RuNiP (P4/nmm) by DFT-r2SCAN → interband part of Im ε(ω) at a photon energy of 0.5 eV 67, interband part of Im ε(ω) at a photon energy of 0.75 eV 40, interband part of Im ε(ω) at a photon energy of 1 eV 31, interband part of Im ε(ω) at a photon energy of 1.25 eV 29, interband part of Im ε(ω) at a photon energy of 1.5 eV 25, interband part of Im ε(ω) at a photon energy of 2 eV 20